We ran rev-vdW-DF2 on Mo(CO)6/N(CH3)2-covered tetragonal MoSi2(112) (Si-terminated, 3.6 N(CH3)2/nm²) (simulation cell of 1.65 nm² in the surface plane) and found that its longest Mo-C bond length within the adsorbate is 2.06 Å and its C-O bond length within the adsorbate is 1.15 Å.